Task: estimate the SevenNet-l3i5 (machine-learned potential) result for rhombohedral Zr2Co2PSb (R3m) (pressure: 4.5 GPa).
Answer: V/N 17 Å3/atom

Q: What does WC give for zinc-blende Si0.5Ge0.5 (+1.6% biaxial strain parallel to (110))?
A: The calculated band gap is 0.3 eV.
In the lab, Si0.5Ge0.5 (alloy, amorphous) shows an optical gap of 1.43 eV (film, hydrogenated a-Si,Ge:H, about 50 at.% Ge, magnetron sputtered, Tauc plot).

Task: estimate the r2SCAN result for orthorhombic TaTi2VO8 (Pmmm) (constrained to the TaTi2NbO8 lattice).
Answer: calculated band gap 0.0 eV

Task: estimate the r2SCAN result for 6H-SiC (P63mc configuration 2 prior to optimization).
Answer: calculated min. direct gap 3.566 eV
Measurements on SiC (cubic, F-43m) find a smallest direct gap of 6.0 eV (300 K).

Q: What does rVV10 give for orthorhombic Mo3ReTe8 (Pmm2)?
A: The V/N is 27 Å3/atom.

Q: What does LDA give for orthorhombic MoWO5 (Amm2) (constrained to the HfWO5 lattice)?
A: The DOS within ~0.2 eV of EF is 0.339 states/eV per atom.

Task: estimate the PBEsol result for Tl5Te3 (I4/mcm) (+2% biaxial strain in the (100) plane, other dimensions held).
Answer: mean NN distance 3.191 Å, shortest Tl nearest-neighbour distance 3.175 Å and largest Tl–ligand distance in the first coordination shell 4.071 Å

Task: estimate the PBE result for tetragonal Re2MoO9 (P4/mmm) (+1.2% biaxial strain parallel to (001)).
Answer: lattice strain perpendicular to the (001) planes -0.191 %